Calculated properties

formula	case	method	remark	ground-state Bader charge of O [e]	net Bader charge of the core-ionized oxygen atom, core-hole charge included [e]	number of electrons gained by the adsorbate on core-hole formation from Bader analysis, which overestimates the charge transfer
amorphous SiO2 with 4.1 OH groups/nm²	O atom (in C2H8NOSi; bonded to H and Si; accepting an H bond from O, donating an H bond to O) of the adsorbed product of the step O-SiH(NMe2)2* + H2O → O-SiH(NMe2)(OH)* + HNMe2 (earlier: SiH(NMe2)3 binds at O-H and loses NMe2 as HNMe2), θ = 0.69 nm⁻²	r2SCAN on r2SCAN+rVV10 geometries	one small patch, and a learned potential made the glass; the surface is metastable, as it has a lower form; the product may have lower forms	-1.51	-0.90	0.14